| crystal | case | functional | remark | charge state of lowest formation energy with EF at the silicon valence band edge [e] | q at EF = E_CBM of Si [e] |
|---|---|---|---|---|---|
| Si vacancy near the Si₃N₄/Si(001) interface | 5.4 Å into the Si from interface 1, at a site bonded to 4 Si | HISS | one site in one model; shallow levels aren't counted | 2 | -1 |
| Si vacancy near the Si₂N₂O/Si(001) interface | 5.2 Å into the Si from interface 1, at a site bonded to 4 Si | TASK | one site in one model; shallow levels aren't counted; a nearby site is lower; a lower state of another sort isn't counted | 0.00 | -2 |
| a Si vacancy with added H near the interface of Si4O5N2 on Si(001) | 1.0 Å into the Si from interface 1 | DFT-r2SCAN | one site in one model; shallow levels aren't counted; the passivant doesn't stay bonded at the defect; the defect moves or rebonds away from this site | 1 | -1 |
| normal Si–Si bond carrying 2 additional Cl atoms close to the interface of Si(001) with nitrided SiO₂ | 1.2 Å into the Si from interface 1 | DFT-HSE06 | one site in one model; shallow levels aren't counted; the passivant doesn't stay bonded at the defect; the defect moves or rebonds away from this site | 0.00 | -2 |
| Si vacancy with added 2 H near the interface of HfO2/SiO2 on Si(001) | 3.0 Å into the Si from interface 1, the upper (001) face of Si against SiO2 | HISS | one site in one model; shallow levels aren't counted | 1 | -1 |
| interstitial H near the interfaces of ZrO₂ on an interfacial SiO₂ layer on Si(001) | 1.4 Å into the amorphous ZrO2 from interface 3, the second interface of SiO2 with ZrO2, bonded to 1 O at charge +1, bonded to 2 Zr at charge -1 | TASK | one site in one model; shallow levels aren't counted | 1 | -1 |